Calculated properties

zinc-blende AlAs, hydrogen–vacancy defect pair (Hᵢ–V(As)), q = -2
functional: DFT-r2SCAN
Bader partial charge q on one aluminum atom lying 0.6 Å from the defect center: 1.52 e
mean Bader charge on 2 Al atoms at 2.7 Å from the defect centre: 1.04 e
Bader partial charge q on one aluminum atom lying 2.9 Å from the defect center: 2.03 e
mean Bader charge on 2 As atoms at 2.9 Å from the defect centre: -1.86 e
Bader partial charge q on one arsenic atom lying 3.3 Å from the defect center: -1.93 e
mean Bader charge on 2 As atoms at 4.1 Å from the defect centre: -2.01 e

partially F-terminated AlN(0001) (three F to every four top Al atoms), surface Al atom (bonded to H and 3 N; 1.9 Å below the adsorbate-free surface's top heavy atom) beside intact adsorbed SiH4, adsorption density 1.00 nm⁻²
functional: r2SCAN on r2SCAN+rVV10 geometries
remark: the slab has an unscreened polarization field; a bond of the surface opens
Q_Bader of Al (ground state): 2.38 e
Bader charge on Al in the core-hole state, including the charge of the hole: 2.59 e

Al₂O₃(11̄02) (α phase, clean surface), surface Al atom (bonded to 5 O, and to O of the adsorbate; 0.2 Å below the adsorbate-free surface's top heavy atom; Al-O 1.78 to 2.03 Å, Al-adsorbate O 1.81 Å) beside reacted acetylacetone (enol) (split into C5H7O2 (on Al) and H (on O)), adsorption density 0.82 nm⁻²
functional: r2SCAN on r2SCAN+rVV10 geometries
remark: other products may be lower
Q_Bader of Al (ground state): 2.52 e
Bader charge on Al in the core-hole state, including the charge of the hole: 2.99 e